DFT results

MgNiGe2 (Cmcm) by r2SCAN meta-GGA -> unsigned quadrupole coupling constant (QCC) of Ni 1.78 MHz, maximum nickel nuclear quadrupole resonance (NQR) frequency 0.900 MHz, EFG Vzz (Ge) 7.88 ×10²¹ V/m², ηQ(Ge) 0.05, unsigned quadrupole coupling constant (QCC) of Ge 37.3 MHz, maximum germanium nuclear quadrupole resonance (NQR) frequency 6.22 MHz
BeGaI3 (Ama2) by r2SCAN+rVV10 -> unsigned quadrupole coupling constant (QCC) of Ga 5.04 MHz, maximum gallium nuclear quadrupole resonance (NQR) frequency 2.60 MHz
C18H10Cl2N2 (P2_1/c) by r2SCAN+rVV10 -> unsigned quadrupole coupling constant (QCC) of Cl 69.8 MHz, maximum chlorine nuclear quadrupole resonance (NQR) frequency 35.0 MHz
LiMnIO6 (P312) by r2SCAN meta-GGA -> unsigned quadrupole coupling constant (QCC) of Mn 7.90 MHz, maximum manganese nuclear quadrupole resonance (NQR) frequency 2.37 MHz, EFG Vzz (I) 3.57 ×10²¹ V/m², ηQ(I) 0.05, unsigned quadrupole coupling constant (QCC) of I 59.5 MHz, maximum iodine nuclear quadrupole resonance (NQR) frequency 17.8 MHz
TaNbRuRh (I-4m2) by r2SCAN meta-GGA -> unsigned quadrupole coupling constant (QCC) of Nb 5.17 MHz, maximum niobium nuclear quadrupole resonance (NQR) frequency 0.862 MHz, EFG Vzz (Ru) 2.61 ×10²¹ V/m², ηQ(Ru) 0.00, unsigned quadrupole coupling constant (QCC) of Ru 29.0 MHz, maximum ruthenium nuclear quadrupole resonance (NQR) frequency 8.70 MHz
Cs2TlScBr6 (R-3) by r2SCAN+rVV10 -> unsigned quadrupole coupling constant (QCC) of Br 99.6 MHz, maximum bromine nuclear quadrupole resonance (NQR) frequency 49.9 MHz
ZnScInTe3 (Pnma) by r2SCAN+rVV10 -> unsigned quadrupole coupling constant (QCC) of Sc 8.75 MHz, maximum scandium nuclear quadrupole resonance (NQR) frequency 1.83 MHz, EFG Vzz (In) -1.58 ×10²¹ V/m², ηQ(In) 0.19, unsigned quadrupole coupling constant (QCC) of In 29.5 MHz, maximum indium nuclear quadrupole resonance (NQR) frequency 4.91 MHz
MnInTiS3 (Cmcm) by r2SCAN meta-GGA -> unsigned quadrupole coupling constant (QCC) of In 81.9 MHz, maximum indium nuclear quadrupole resonance (NQR) frequency 13.6 MHz, EFG Vzz (Ti) 1.49 ×10²¹ V/m², ηQ(Ti) 0.45, unsigned quadrupole coupling constant (QCC) of Ti 8.88 MHz, maximum titanium nuclear quadrupole resonance (NQR) frequency 1.86 MHz
MoCo2Zn2 (Cmmm) by r2SCAN meta-GGA -> unsigned quadrupole coupling constant (QCC) of Co 23.8 MHz, maximum cobalt nuclear quadrupole resonance (NQR) frequency 5.10 MHz, EFG Vzz (Zn) -1.70 ×10²¹ V/m², ηQ(Zn) 0.05, unsigned quadrupole coupling constant (QCC) of Zn 5.02 MHz, maximum zinc nuclear quadrupole resonance (NQR) frequency 1.51 MHz
KPbScBr6 (P-31c) by r2SCAN+rVV10 -> unsigned quadrupole coupling constant (QCC) of Br 96.0 MHz, maximum bromine nuclear quadrupole resonance (NQR) frequency 49.2 MHz
strontium borophosphate (P3_121) by r2SCAN meta-GGA -> unsigned quadrupole coupling constant (QCC) of B 0.853 MHz, maximum boron nuclear quadrupole resonance (NQR) frequency 0.482 MHz, EFG Vzz (P) 5.32 ×10²¹ V/m², ηQ(P) 0.93
C6H16N6NiS2 (P-1) by r2SCAN+rVV10 -> unsigned quadrupole coupling constant (QCC) of S 31.4 MHz, maximum sulfur nuclear quadrupole resonance (NQR) frequency 16.1 MHz